Within RPBE//r2SCAN+rVV10, the etch step Cl(g) → Cl (on its neighbour Si), with none of the surface's bonds parted (the first reaction of Cl• near the Si-Si back bond of (*Si)2SiCl2; once the site has reacted with 1 HCl) on (2×1)-reconstructed Si(100) carrying one H on every dimer atom (cell area 1.18 nm²) (remark: r2SCAN+rVV10 missed its lab check on barriers; a barrierless path may exist; a structure isn't fully relaxed; another bond may react more easily; its electronic state is in doubt; semilocal DFT tends to lower or remove radicals' barriers; the etchant has already bound at the start; the saddle may be that of another motion) is found to have an activation barrier (from the start of the path) of 0.03 eV.

The reaction MoCl5 → MoCl4* + Cl* (opening one of the surface's Si-O bonds) on amorphous SiO2 with Si-bound CH3 groups at an areal density of 4.1 nm⁻² (supercell area of 1.45 nm²) was studied in r2SCAN+rVV10 (remark: this method missed its lab check on barriers; may include the release of crowding strain; one patch of a glass that a learned potential made; the slab may have a lower form), where its activation barrier (from the adsorbed state) equals 1.78 eV and its transition-state energy (relative to the separated reactants) equals 1.26 eV.

The reaction CH3O3S* + H2O → MeSO3H + OH* at a full inhibitor layer of methanesulfonic acid (bound by MeSO3H + NH2* → CH3SO3* + NH3; 3.4 per nm²) on amorphous Si3N4, surface groups: 4.3 NH2/nm² + 4.3 NH/nm² (supercell area of 1.16 nm²) was studied in optB88-vdW//r2SCAN+rVV10 (remark: r2SCAN+rVV10 missed its lab check on layers' densities and losses; its edge-sharing tetrahedra may be unusually reactive; one patch of a glass that a learned potential made; the slab has a lower form), where its activation barrier (from the adsorbed state) equals 1.70 eV, its transition-state energy (relative to the separated reactants) equals 1.09 eV, its reaction energy (from the separated reactants to the adsorbed products) equals -0.51 eV, its reaction energy (from the separated reactants to the separated products) equals 0.84 eV, its reaction energy (from the separated reactants to the separated products, with the surface annealed) equals 0.68 eV and its desorption energy of the gaseous product equals 1.36 eV.

The reaction C4H10O3P* + H* → C4H10 + HO3P* at a full inhibitor layer of butylphosphonic acid (bound by BuPO3H2 + OH* → PC4H10O3* + H2O; 3.3 per nm²) on non-crystalline HfO2 with 6.7 surface OH groups per square nanometer (supercell area of 1.19 nm²) was studied in HSE06-D3(BJ)//r2SCAN+rVV10 (remark: r2SCAN+rVV10 missed its lab check on layers' densities and losses; one patch of a glass that a learned potential made; other bonds change too), where its activation barrier equals 3.73 eV, its reaction energy (to the adsorbed products) equals 2.65 eV, its reaction energy (to the separated products) equals 3.21 eV and its desorption energy of the gaseous product equals 0.56 eV.

Within optB88-vdW//r2SCAN+rVV10, the reaction O-H* + MoO2Cl2 → O-MoO2Cl* + HCl on TiN(111), with a full layer of O in the places of the next N, and H on one O in three (0.93 nm² cell) (remark: r2SCAN+rVV10 missed its lab check on barriers; crowded by its periodic images; the adsorbed molecule is an ion; the path was followed in a higher electronic state) is found to have an activation barrier (from the adsorbed state) of 0.75 eV.

Within RPBE//r2SCAN+rVV10, the reaction BCl* → B* + Cl* (decomposition of an adsorbed fragment; the group's Cl moves to a surface Ge atom that is three or more bonds from its site) bridging neighbouring atoms of two dimers in one row (Ge and Ge) on otherwise clean 1 ML Ge/Si(001)-(2×1) (surface supercell of 2.36 nm²) (remark: r2SCAN+rVV10 missed its lab check on barriers; the surface rearranged as it relaxed) is found to have an activation barrier of 1.17 eV and a reverse barrier of 0.38 eV.